Simulation summary

Q: What does PBEsol ΔSCF on r2SCAN geometries give for P(Si)–Si(Hf) in HfSiO4 (I4_1/amd) (charge -1, atom: Si with 3 O at 1.85 to 2.03 Å, part of the defect) (remark: such values missed their lab check; the frozen core may make Si's shifts 10 to 20% too large)?
A: The Si 2p binding energy shift with respect to the pristine bulk is -1.25 eV.

Q: What does HSE06 give for N-vacancy defect near the interface between Si3N4 and GaN(1-100) (site in the amorphous Si3N4 film, 1.3 Å off interface 2, CN = 3 (Si)) (remark: one site in one model; the defect moves or rebonds away from this site)?
A: The total spin moment in charge state +3 is 0.00 μB and the shortest Si-Si distance across the vacancy in charge state +3 is 3.27 Å.

Task: estimate the HSE06 on r2SCAN+rVV10 geometries result for rock salt Zn0.67Mg0.33O with Se on 4.17% of the anion sites (zero external stress, random alloy modelled by one Zn32Mg16O46Se2 SQS) (remark: the same calculation in r2SCAN+rVV10 missed its lab check).
Answer: energy relative to the wurtzite phase 179.5 meV per formula unit

Q: What does r²SCAN give for P at the coincidence interface of Cu(111) with Al-terminated wurtzite AlN(0001) (one solute atom per 0.72 nm², matched at 13:9 surface cells, rotated by 13.9°, AlN strained by -2.2% and -2.2%) (remark: this method missed its lab check; an idealized interface, with no sites tried inside the AlN; the conductor would break within itself first)?
A: The change in ideal work of separation per segregant atom, Rice-Wang thermodynamic model, segregant on the Cu fracture surface (negative if embrittling) is -0.11 eV and the change in work of separation per unit area (solute on the Cu fracture surface) is -0.02 J/m^2.

Task: estimate the RPBE//r2SCAN+rVV10 result for the reaction O-H* + Ti(OiPr)4 → O-Ti(OiPr)3* + iPrOH (first ligand exchange) on hydroxylated monoclinic ZrO2(-111), with 4.5 bridging OH per nm² (1.33 nm² cell) (remark: r2SCAN+rVV10 missed its lab check on barriers).
Answer: activation energy from the adsorbed state 0.67 eV, relative energy of the TS (separated reactants = 0) 0.90 eV, E_a,rev (from adsorbed products) 0.14 eV and overall E_a (max. rise from any state to a later state, incl. desorption) 0.90 eV

Q: What does HSE06-D3(BJ)//r2SCAN+rVV10 give for the reaction O-W(NtBu)2(NMe2)* + NH2 → O-W(NtBu)2(NMeCH2)* + NH3 (hydrogen abstraction by a radical; following O-H* + W(NtBu)2(NMe2)2 → O-W(NtBu)2(NMe2)* + HNMe2; the grafted W is bonded to one O of the surface) on α-cristobalite SiO2(101) with 4.9 single silanols per nm² (1.63 nm² cell) (remark: not checked against measurements; no other adsorption site was searched)?
A: The E_ads before reaction (negative = bound) is -0.17 eV.

Q: What does PW6B95-D3(BJ)//ωB97X-D3(BJ) give for the gas-phase ligand exchange SiHBr3 + SiH4 → SiH2Br2 + SiH3Br (remark: not checked against measurements)?
A: The enthalpy barrier at 298 K with respect to the free reactants on the singlet potential energy surface is 171.5 kJ/mol.

Task: estimate the r2SCAN on HSE06 geometries result for F on O's site next to Sr on Hf's site in monoclinic HfO2 (P21/c) (charge 0, spin 1/2, on the O site with 3 Hf at a mean 2.08 Å, about C1 symmetry, nucleus: Hf with 7 O at 2.02 to 2.43 Å, 2.03 Å from the atom with the most spin) (remark: this charge is never the stable one; the isotropic part lacks core polarization).
Answer: A_iso(¹⁷⁷Hf) -21.4 MHz and axial part (A∥ − A_iso)/2 of the ¹⁷⁷Hf hyperfine tensor -0.84 MHz

Task: estimate the HISS result for C_O point defect close to the interface of amorphous SiO2 on amorphous InGaZnO4 (in the amorphous InGaZnO4, 2.5 Å away from interface 2) (remark: one site in one model; a metastable level in HSE06; includes a wider rearrangement of the stack; its depth differs with its charge; the same calculation in HSE06 missed its lab check).
Answer: ε(-1/-2) − E_VBM, a-InGaZnO4 2.28 eV

Q: What does BEEF-vdW on rescaled rev-vdW-DF2 geometries give for substitutional Ag on one Al site 2.9 Å below the Al-terminated NiAl(100) surface (remark: the same calculation in rev-vdW-DF2 missed its lab check on pure metals; the clean slab may be magnetic)?
A: The Ag-for-Al substitution energy vs. solid silver and aluminum is 1.44 eV.

Task: estimate the HSE06 on r2SCAN geometries result for Si3Ge (space group P-4m2) in which As replaces 1.04% of the Si atoms (3.8×10²⁰ cm⁻³) (chemically ordered alloy, supercell of neutral dopants, mm2 dopant site with 2 Si and 2 Ge nearest neighbors, lattice constants from undoped r2SCAN, SOC not included) (remark: not checked against measurements; another form is close in energy, and other methods may prefer it).
Answer: Ω_cell × rms electron–dopant matrix element M_kk′ for k and k′ 0.57 Å⁻¹ apart at 0.21 eV from the band edge 18 eV Å³

Q: What does r2SCAN+rVV10//rev-vdW-DF2 give for Ni(CH3)Cl(a) → NiCl(a) + CH3(a) at the Al-terminated Ni2Al3(10-11) surface (remark: the same calculation in rev-vdW-DF2 missed its lab check; the saddle has no imaginary mode on a rigid slab)?
A: The activation energy from the adsorbed reactant is 0.33 eV.

Q: What does DD-PBE0 on HSE06 geometries give for the point defect Ag(Al) in alpha-Al2O3 (R-3c) (charge +1, spin 1/2, about C1 symmetry, nucleus: O with 4 Al at 1.84 to 2.01 Å, 4.22 Å from the atom with the most spin)?
A: The Fermi contact hyperfine coupling a_iso of ¹⁷O is -5.79 MHz, the A_dip(¹⁷O) (A∥ = A_iso + 2A_dip) is -2.97 MHz, the nuclear quadrupole coupling constant of ¹⁷O is 2.18 MHz and the ∫(ρ↑ − ρ↓) dV over the atom's Voronoi cell is 0.016 electrons.

Task: estimate the HSE06 result for the Si vacancy (V_Si) near the SiO2/4H-SiC(11-20) interface (4H-SiC side of interface 1, depth 6.8 Å, site with 4 C neighbors) (remark: one site in one model; this method missed its lab check).
Answer: isotropic C-13 hyperfine coupling of the atom with the largest spin density, charge state -2 66.4 MHz

Q: What does PBEsol ΔSCF on r2SCAN+rVV10 geometries give for a C atom (bonded to 3 H and C; one of 2 alike) of intact adsorbed ZnEt2 on clean Si0.5Ge0.5(100)-p(2×2) with buckled dimers (surface coverage 0.82 nm⁻²) (remark: its lab check passed, but had no case like this; one random arrangement of the alloy; at best metastable, as a reacted form is lower)?
A: The C 1s binding energy (referenced to the vacuum level of the adsorbate-free surface, calibrated to one measured line) is 288.92 eV.

Q: What does G0W0@ωB97X-D3(BJ)//ωB97X-D3(BJ) give for gaseous Co(CO)(NO)(py) (name: carbonyl(nitrosyl)(pyridine)cobalt) (remark: not checked against measurements; spin-contaminated)?
A: The binding energy of occupied level 37, counted from the highest, with levels of like energy grouped is 26.3 eV, the binding energy of occupied level 38, counted from the highest, with levels of like energy grouped is 30.3 eV, the binding energy of occupied level 39, counted from the highest, with levels of like energy grouped is 33.1 eV and the binding energy of occupied level 40, counted from the highest, with levels of like energy grouped is 34.0 eV.

Task: estimate the HISS result for O(C)–v(C) in 4H-SiC (one C(h) and one C(k) site, total magnetic moment 0 μB in charge state 0 and 1 μB in charge state -1, metastable configuration for charge 0) (remark: such values missed their lab check).
Answer: vertical photoionisation energy for electron release from charge state -1 0.71 eV and E_em^vert (h⁺ capture, initial q = -1) 2.97 eV

Task: estimate the HSE06+D3(BJ) result for an O(Al)2 dangling-bond defect near the a-Al2O3/ML-MoS2 interface (in the amorphous Al2O3, 1.3 Å away from interface 1) (remark: one site in one model; the defect moves or rebonds away from this site; includes a wider rearrangement of the stack; its depth differs with its charge; this method missed its lab check).
Answer: ε(+1/-1) − E_VBM (monolayer MoS2) 0.69 eV

Q: What does rev-vdW-DF2//r2SCAN+rVV10 give for diamond(100)-(2×1), with one H on each dimer atom, after adsorbing 4.0 HCl per nm² (1.01 nm² cell) (remark: a rebuilt layer, which a real surface needn't reach; r2SCAN+rVV10 missed its lab check on level shifts)?
A: The vacuum potential energy step change from the unmodified surface, relative to the deep-slab potential is 0.69 eV.

Task: estimate the r2SCAN+rVV10 with HSE06 band edges result for the point defect Au(Ge) in cristobalite-like GeSe2 (I-42d) (remark: a charge may not be stable).
Answer: highest stable defect charge state 2 e and lower end of the stable charge-state range -3 e

Task: estimate the PBE0-D3(BJ)/SMD//B3LYP-D4 result for the aqueous cleavage of the Cd-S bond of Cd(OH)(H2O)2-SH (a cluster model of CdS) by HCl (3 further explicit waters, etchant at 1 mol/L, its parts already together, a path on which the metal first binds the new group) (remark: this method missed its lab check; the change with temperature is unreliable; the metal has fewer neighbors than in many solids, so may react far more easily than its film; the metal may hold too few waters; ωB97M-V's barriers on metals are below measured ones).
Answer: log10 k (Eyring, per bond, k in s⁻¹, 80 °C, 1 M preassociated etchant) 2.9

Q: What does PW6B95-D3(BJ)//ωB97X-D3(BJ) give for the gas-phase oxidative addition Mo(CO)5 + HBr → MoHBr(CO)5 (remark: the same calculation in ωB97M-V missed its lab check on transition metals' reaction enthalpies; the path may end in a higher isomer of the product)?
A: The enthalpy of reaction at 298 K is -80.6 kJ/mol.

Task: estimate the HSE06 result for S(P)–v(Ga) in cubic GaP (charge 0, spin 1, about C3v symmetry, nucleus: Ga with 4 P at 2.36 Å, 4.59 Å from the atom with the most spin, mean of 6 alike).
Answer: ∫(ρ↑ − ρ↓) dV over the atom's Voronoi cell -0.001 electrons, net s-electron spin within the atom's projector augmented-wave sphere -0.001 electrons, p-projected spin magnetization within the atom's PAW sphere -0.002 electrons and d contribution to the site's PAW-sphere spin magnetisation 0.001 electrons

Q: What does r2SCAN+rVV10 give for Rh(111) slab, initially bare, with N surface coverage of 1.3 atoms per square nanometre (0.75 nm² supercell) (remark: its electronic state is in doubt; r2SCAN+rVV10's magnetism here may be an artefact; this method missed its lab check on level shifts)?
A: The work function is 5.36 eV and the work function shift with respect to the unmodified surface is 0.12 eV.

Task: estimate the optB88-vdW//rev-vdW-DF2 result for MoH2Cp2 adsorbed on Si-terminated tetragonal MoSi2(112) precovered with 4.8 CH3 per nm² (supercell area of 1.65 nm²) (remark: the same calculation in rev-vdW-DF2 missed its lab check on clean surfaces).
Answer: E_ads (negative if bound) -0.62 eV

Task: estimate the RPBE//rev-vdW-DF2 result for cyclo[CH2CH2CH2CH2CH2CH2] adsorbed on Al/Ru-terminated RuAl(110) (remark: the same calculation in rev-vdW-DF2 missed its lab check).
Answer: E_ads (negative if bound) 0.21 eV and formation energy ΔE_f with respect to gaseous CH4 and H2 4.93 eV

Q: What does DD-RSH-CAM give for the point defect Mn(B) in Al7BN8 (Cm) (atomically ordered alloy) (remark: less sure for a partly filled d or f shell; this method missed its lab check)?
A: The (+1/0) donor level above the valence band is 0.81 eV, the (+1/0) donor level below the conduction band is 5.08 eV, the (0/-1) acceptor level above the valence band is 1.91 eV and the (0/-1) acceptor level below the conduction band is 3.99 eV.

Q: What does DD-r2SCAN give for P(N)–Ga(i) in wurtzite GaN (P6_3mc) (M_tot = 1 μ_B at q = +2, M_tot = 0 μ_B at q = +1) (remark: one charge is never the lowest (negative U); such values missed their lab check)?
A: The relaxation energy in charge state +2, from the equilibrium geometry of charge state +1 is 0.90 eV, the dimensionless Huang–Rhys coupling constant S for the defect relaxing in charge state +2 from its charge +1 geometry is 42, the effective phonon energy ħΩ in charge state +2, along the +2/+1 configuration coordinate is 19 meV, the relaxation energy in charge state +1, from the equilibrium geometry of charge state +2 is 0.87 eV, the dimensionless Huang–Rhys coupling constant S for the defect relaxing in charge state +1 from its charge +2 geometry is 34 and the effective phonon energy ħΩ in charge state +1, along the +2/+1 configuration coordinate is 22 meV.

Q: What does PBEsol give for one Hf adatom at the A step of Ru(0001), the step with a square microfacet (remark: the same calculation in r2SCAN+rVV10 missed its lab check on metal adatoms)?
A: The adsorption energy at the step foot, relative to the free atom (negative = bound) is -8.824 eV.

Task: estimate the HISS result for O interstitial in amorphous Ga-Zn-O (Ga:Zn = 2:1) (remark: a learned potential made the glass; not checked against measurements; a lower hop is often missed).
Answer: standard deviation over sites of the lowest single-hop barrier (charge -2, the spare oxide ion moves on) 0.41 eV

Q: What does rev-vdW-DF2 give for CH3NHC* → CH2NHC* + H* on Co/Si-terminated CoSi2(110) (remark: this method missed its lab check)?
A: The activation energy from the adsorbed reactant is 1.25 eV.

Task: estimate the optB88-vdW//rev-vdW-DF2 result for CH3CH(CH3)N* dissociating to CH3C(CH3)N* + H* on Al/Cu-terminated θ-CuAl2(101) (remark: the same calculation in rev-vdW-DF2 missed its lab check).
Answer: activation energy from the adsorbed reactant 1.39 eV